Simulation summary

Substitutional gallium on the sulfur site (site 2 of 3) in pentavanadium octasulfide [C2/m] (1 of 16 replaced) was studied in DFT (r2SCAN), where its a equals 11.22 Å, its b-axis lattice constant equals 7.000 Å, its unit cell dimension c equals 8.080 Å, its avg. dopant–NN distance (3 neighbors) equals 2.542 Å and its relative change in mean atomic volume equals 4.660 %.